DFT results

Si(100)-(2×1), with one H on each dimer atom, etch step (*O)2(*SiH)SiH + H(g) → (*O)(*SiH)SiH2 + *O• (H• breaking the Si-O back bond, from the Si side; O inserted in two of its back bonds), 1.18 nm² cell by r2SCAN+rVV10 (remark: other bonds change too) => zero-point correction to ΔE_r, infinitely separated reactants to product 0.20 eV